compound  space group  case  method  remark  result
rock-salt MgO  -  substitutional P on the O site (P_{O}), total spin moment of 2 μB in the +1 charge state and 1 μB in the 0 charge state  DD-r2SCAN  -  configuration-coordinate difference ΔQ between the q = +1 and q = 0 equilibrium geometries 1.52 amu^½ Å; ΔR_max between charge states +1 and 0 0.13 Å
monoclinic O2Zr  -  substitutional Os on the Zr site (Os_{Zr}), total spin moment of 1 μB in the -1 charge state and 0 μB in the -2 charge state  DD-r2SCAN  -  configuration-coordinate difference ΔQ between the q = -1 and q = -2 equilibrium geometries 3.89 amu^½ Å; ΔR_max between charge states -1 and -2 0.24 Å
α-GaN  -  interstitial Rh (Rh_{i}), total spin moment of 0 μB in the +3 charge state and 1 μB in the +2 charge state  DD-r2SCAN  -  configuration-coordinate difference ΔQ between the q = +3 and q = +2 equilibrium geometries 2.14 amu^½ Å; ΔR_max between charge states +3 and +2 0.18 Å
4H-CSi  -  substitutional Cd on the Si site (Cd_{Si}), hexagonal Si site, spin moment 1 μB in charge state -1 and 0 μB in charge state -2  DD-r2SCAN  -  configuration-coordinate difference ΔQ between the q = -1 and q = -2 equilibrium geometries 0.78 amu^½ Å; ΔR_max between charge states -1 and -2 0.06 Å
cubic Y2O3  Ia-3  vacancy of O, net spin 0 μB at charge 0 and 1 μB at charge -1  DD-r2SCAN  -  configuration-coordinate difference ΔQ between the q = 0 and q = -1 equilibrium geometries 1.96 amu^½ Å; ΔR_max between charge states 0 and -1 0.10 Å
monoclinic HfO2  P21/c  Hg on Hf's site, net spin 1 μB at charge -1 and 0 μB at charge -2  r2SCAN  -  configuration-coordinate difference ΔQ between the q = -1 and q = -2 equilibrium geometries 2.51 amu^½ Å; ΔR_max between charge states -1 and -2 0.12 Å
GaInO4Zn  P2/m, #10  substitutional W on the Ga site (W_{Ga}), cation-ordered structure, total magnetic moment 0 μB for q = +3 and 1 μB for q = +2  r2SCAN  -  configuration-coordinate difference ΔQ between the q = +3 and q = +2 equilibrium geometries 2.35 amu^½ Å; ΔR_max between charge states +3 and +2 0.09 Å
α-Al2O3  R-3c  Cr on Al's site, net spin 4 μB at charge -1 and 5 μB at charge -2  HSE06  -  configuration-coordinate difference ΔQ between the q = -1 and q = -2 equilibrium geometries 3.52 amu^½ Å; ΔR_max between charge states -1 and -2 0.43 Å
diamond cubic Si  Fd-3m  vacancy of Si next to interstitial H, net spin 0 μB at charge +1 and 1 μB at charge 0  r2SCAN  -  configuration-coordinate difference ΔQ between the q = +1 and q = 0 equilibrium geometries 3.41 amu^½ Å; ΔR_max between charge states +1 and 0 0.32 Å
β-N4Si3  -  substitutional As on the N site (As_{N}), N site in a shell of 3 Si, mean radius 1.74 Å, charge states -1 and -2 with net moments of 1 μB and 0 μB respectively, the -1 state being metastable  DD-r2SCAN  one charge is never the lowest (negative U)  configuration-coordinate difference ΔQ between the q = -1 and q = -2 equilibrium geometries 2.13 amu^½ Å; ΔR_max between charge states -1 and -2 0.32 Å
zinc-blende GeSi  F-43m, #216  missing Si atom adjacent to substitutional B on the Ge site (v_{Si}–B_{Ge}), atomically ordered alloy, net magnetization 1 μB/cell (q = 0), 2 μB/cell (q = -1)  HISS  the spin is unsure  configuration-coordinate difference ΔQ between the q = 0 and q = -1 equilibrium geometries 3.41 amu^½ Å; ΔR_max between charge states 0 and -1 0.21 Å
A-La2O3  -  substitutional Mn on the La site (Mn_{La}), total spin moment of 1 μB in the +3 charge state and 2 μB in the +2 charge state  DD-r2SCAN  the spin is unsure; may be a broken-symmetry spin state  configuration-coordinate difference ΔQ between the q = +3 and q = +2 equilibrium geometries 3.57 amu^½ Å; ΔR_max between charge states +3 and +2 0.23 Å
quartz (O2Si)  P3221, #154  interstitial H adjacent to substitutional As on the Si site (H_{i}–As_{Si}), total spin moment of 0 μB in the +2 charge state and 1 μB in the +1 charge state  r2SCAN  it has rearranged away from the named sites; one charge is never the lowest (negative U); the pair isn't bound at some charges  configuration-coordinate difference ΔQ between the q = +2 and q = +1 equilibrium geometries 5.56 amu^½ Å; ΔR_max between charge states +2 and +1 0.80 Å
V_O near the interfaces of SiO2 on polar-terminated GaN  -  N-face (000-1) GaN/a-SiO2 interface 2, site 2.7 Å into the SiO2, bonded to 2 Si  HSE06  one site in one model; one charge is only metastable; not converged with the cell's size; this method missed its lab check; includes rebonding  configuration-coordinate difference ΔQ between the +2 and 0 charge states 14.7 amu^½ Å
O vacancy near the interface of SiO2 on Si(001) under 1.5% biaxial tension  -  interface 1, depth 2.7 Å into a-SiO2, 2 silicon neighbors  HSE06  one site in one model; one charge is only metastable; not converged with the cell's size; this method missed its lab check; includes rebonding  configuration-coordinate difference ΔQ between the +2 and +1 charge states 5.1 amu^½ Å
CuAu-I ordered InGaAs2  P-4m2  As on In's site, net spin 0 μB at charge +2 and 1 μB at charge +1  HSE06  -  configuration-coordinate difference ΔQ between the q = +2 and q = +1 equilibrium geometries 2.16 amu^½ Å; ΔR_max between charge states +2 and +1 0.10 Å
wurtzite AlN  P63mc  Y on Al's site next to a vacancy of Al, net spin 2 μB at charge -1 and 1 μB at charge -2, in a metastable form at charge -1  r2SCAN  -  configuration-coordinate difference ΔQ between the q = -1 and q = -2 equilibrium geometries 1.37 amu^½ Å; ΔR_max between charge states -1 and -2 0.10 Å
monoclinic Ga2O3  -  substitutional As on the O site (As_{O}), O site in a shell of 4 Ga, mean radius 2.01 Å, charge states +3 and +2 with net moments of 0 μB and 1 μB respectively, the +2 state being metastable  HISS  it has rearranged away from the named sites; one charge is never the lowest (negative U)  configuration-coordinate difference ΔQ between the q = +3 and q = +2 equilibrium geometries 4.00 amu^½ Å; ΔR_max between charge states +3 and +2 0.35 Å
zinc-blende AsGa  F-43m, #216  substitutional Mn on the Ga site (Mn_{Ga}), total spin moment of 4 μB in the 0 charge state and 5 μB in the -1 charge state  r2SCAN  depends on the cell's size  configuration-coordinate difference ΔQ between the q = 0 and q = -1 equilibrium geometries 1.11 amu^½ Å; ΔR_max between charge states 0 and -1 0.04 Å
O vacancy near where Al2O3 meets the (0001) face of 4H-SiC  -  Al2O3/4H-SiC interface #2 (C-face, (000-1)), 4.3 Å on the amorphous Al2O3 side, bonded to 3 Al  HSE06  one site in one model; not converged with the cell's size; a lower structure may be missing; this method missed its lab check; includes rebonding  configuration-coordinate difference ΔQ between the +2 and 0 charge states 10.8 amu^½ Å
interstitial O near the interfaces of the HfO2/SiO2 stack on Si(110)  -  0.7 Å into the amorphous SiO2 from interface 3, the second interface of SiO2 with HfO2, bonded to 1 Hf + 1 O at charge 0, bonded to 3 Hf at charge -2  HSE06  one site in one model; one charge is only metastable; a lower state of another sort isn't counted; this method missed its lab check; includes rebonding  configuration-coordinate difference ΔQ between the 0 and -1 charge states 6.2 amu^½ Å
oxygen vacancy near the a-SiO2/a-InGaZnO4 interface (model 2)  -  interface 2, depth 5.7 Å into a-SiO2, 2 silicon neighbors  HSE06  one site in one model; one charge is only metastable; not converged with the cell's size; this method missed its lab check; includes rebonding  configuration-coordinate difference ΔQ between the +2 and +1 charge states 14.3 amu^½ Å